Simulation summary

compound & symmetry & case & theory & remark & log₁₀ K$_{pair}$ at 100 °C (dilute-limit equilibrium ratio of pair concentration to the product of isolated-solute concentrations, all per host atom) & log₁₀ K$_{pair}$ at 400 °C (dilute-limit equilibrium ratio of pair concentration to the product of isolated-solute concentrations, all per host atom) \\
\hline
copper & Fm$\bar{3}$m, cubic & Zn_Cu–F_Cu defect pair, periodic simulation cell of 108 sites & RPBE on rescaled r2SCAN geometries & not checked against measurements; only an order of magnitude, with no vibrational entropy & 1.9 & 1.3 \\
molybdenum & Im$\bar{3}$m, cubic & pair of an off-centre F in a vacant Mo site and a substitutional S on the Mo site, periodic simulation cell of 108 sites & PBEsol on rescaled r2SCAN geometries & not checked against measurements; may include binding to the vacancy beside F; the two sharing one site, which wasn't tried, may be lower; only an order of magnitude, with no vibrational entropy & 14.8 & 8.1 \\
ruthenium & P6$_{3}$/mmc, hexagonal & H_i–S_Ru defect pair, periodic simulation cell of 96 sites & RPBE on rescaled r2SCAN geometries & not checked against measurements; only an order of magnitude, with no vibrational entropy & 4.0 & 2.5 \\
Co & Fm-3m & H-O pair (interstitial H and interstitial O), 108-site supercell & DFT (r2SCAN) & not checked against measurements; r2SCAN overstates cobalt's moment; only an order of magnitude, with no vibrational entropy & 1.6 & 1.4 \\
nickel monoaluminide & Pm$\bar{3}$m, cubic & defect pair of copper and off-center oxygen, each replacing one nickel atom,, structure type: CsCl, supercell size: 108 sites & RPBE on rescaled r2SCAN geometries & not checked against measurements; may include binding to the vacancy beside O; only an order of magnitude, with no vibrational entropy & 1.6 & 1.5 \\
ruthenium aluminide & Pm$\bar{3}$m, cubic & Ti_Al-N_i pair, structure type: CsCl, supercell size: 108 sites & PBEsol on rescaled r2SCAN geometries & not checked against measurements; only an order of magnitude, with no vibrational entropy & 6.6 & 3.9 \\